We ran PBEsol + transition-state theory with r2SCAN vibrations on the Si adatom on Ni/Si-terminated fluorite NiSi2(331) (bulk-truncated surface, most stable termination) (remark: the same calculation in r2SCAN missed its lab check on pure metals' adatoms; which defect holds an off-stoichiometry is unsure; this ideal face wouldn't be stable in equilibrium) and found that its common logarithm of the surface mass-transport product δD (cm³/s) across [$\bar{1}$10] in stoichiometric material at 100 °C is -22.1, its common logarithm of the surface mass-transport product δD (cm³/s) across [$\bar{1}$10] in stoichiometric material at 300 °C is -17.7 and its common logarithm of the surface mass-transport product δD (cm³/s) across [$\bar{1}$10] in stoichiometric material at 400 °C is -16.5. We ran r2SCAN + transition-state theory with r2SCAN vibrations on the iridium adatom on the Si termination of MnP-type IrSi(011) (bulk-truncated surface, most stable termination) (remark: this method missed its lab check on pure metals' adatoms; the perfect crystal would probably distort at 0 K; a lower path may exist; uses lower magnetic states in which it wasn't relaxed; the crystal distorts easily, so it may depend on the cell; may not be converged with the cell's size) and found that its log10 [δ_sD_s (cm³/s)] along [100], 100 °C, stoichiometric compound is -48.0, its log10 [δ_sD_s (cm³/s)] along [100], 300 °C, stoichiometric compound is -34.4 and its log10 [δ_sD_s (cm³/s)] along [100], 400 °C, stoichiometric compound is -30.6.